Bi(CO3)F [P-62m]
functional: r²SCAN shifted to the HSE06 gap
direct absorption onset at α = 1 μm⁻¹: 5.58 eV
computed offset of the absorption onset above the band gap: 0.69 eV
direct absorption onset at α = 10 μm⁻¹: 5.75 eV
589 nm absorption coefficient due to k-conserving transitions: 0.00 per μm
ideal solar cell efficiency for a 0.5 μm thick absorber with direct absorption only: 0.0 %

Sc6InP2Se3 [C2/m, monoclinic]
functional: DFT (r2SCAN)
V_zz at the In nucleus: 11.8 ×10²¹ V/m²
quadrupole asymmetry parameter for indium: 0.37
magnitude of the In quadrupole coupling constant: 221 MHz
position of the highest-frequency peak in the indium NQR spectrum: 36.4 MHz
V_zz at the P nucleus: 0.35 ×10²¹ V/m²
quadrupole asymmetry parameter for phosphorus: 0.08

LiYSe2 [R-3m, rhombohedral]
functional: DFT (r2SCAN)
effective mass of electrons: 0.47 m_e

CaPdP [Pmc21]
functional: DFT (r2SCAN)
electronic density of states at the Fermi level N(E_F): 0.036 per eV per atom